Crystal; Symmetry; Method; Remark; Magnetic moment per atom [μB per atom]
Cu2SmGe2; I4/mmm; r²SCAN; 4f moments left out; 0.00
K3NaS2O8; P-3m1; HSE; -; 0.00